DFT results

HISS gives vanadium disilicide (space group Fddd, no. 70) a DOS near EF (about ±0.2 eV) of 0.208 states/eV per atom. BEEF-vdW predicts that stannite-type copper cadmium tin sulphide has a volume per atom of 22.3 Å³/atom. r2SCAN meta-GGA predicts that ordered PbSe0.8Te0.2 (space group R-3m, no. 166) (under 6 GPa) has a unit-cell parameter a of 4.279 angstrom, a c lattice constant of 52.30 angstrom, a calculated density of 8.890 g/cm3, a mean nearest-neighbour distance of 3.009 angstrom, a shortest bond length from Pb to its first coordination sphere of 2.992 angstrom and a longest Pb bond length in the first coordination shell of 3.133 angstrom. WC predicts that NaZnCdGaO4 (space group I-4, no. 82) (remark: doubtful: it relaxed to a cell whose proportions differ from the given one's by over 8%) has a direction-averaged hole mass mh (harmonic mean) of 0.563 m₀, a GH of 26.69 GPa, a Young's modulus (Voigt–Reuss–Hill average) of 72.47 GPa, a highest Γ-point phonon frequency of the simulation cell of 623.9 cm^-1, a mixing enthalpy with respect to I-42m NaCd2GaO4 and I-42m NaZn2GaO4 of -5.98 meV/atom and a ν_VRH of 0.358. r2SCAN+rVV10 gives silicon sesquitelluride (space group R-3m, no. 166) a lowest zone-centre optic mode frequency (negative when imaginary) of 47.54 cm^-1. r2SCAN meta-GGA predicts that SrCa2AgN (space group P4/mmm) has an enthalpy of formation of -0.56 eV per atom. DFT (PBEsol) gives MgZnLa4N4 (space group Cmmm, no. 65) a volume per atom of 18.1 Å³/atom. N12 gives ordered Sn0.125Ge0.75Si0.125 (space group P3m1, no. 156) (under 1 GPa) a lowest zone-centre optic mode frequency (negative when imaginary) of 42.36 cm^-1. HISS predicts that VCu3 (space group Pm-3m, no. 221) (at the lattice parameters of VIr3) has a DOS near EF (about ±0.2 eV) of 0.367 states/eV per atom, a spin polarization around the Fermi energy of 3.11 % and a highest spin magnetic moment among all atomic sites of 2.699 μB. r2SCAN+D3(BJ) predicts that LaCu2BiO2Se2 (space group P4mm) (+1.5% biaxial strain in the (100) plane) has a volume per atom of 17.7 Å³/atom. HSE06 hybrid DFT predicts that RbNa2Bi (space group Fm-3m, no. 225) has a theoretical band gap of 0.40 eV. r2SCAN+SOC gives In2AsN (space group P4/mmm, no. 123) (under 8 GPa) a DOS near EF (about ±0.2 eV) of 0.356 states/eV per atom and an average electron speed at the Fermi level of 5.369 10⁵ m/s.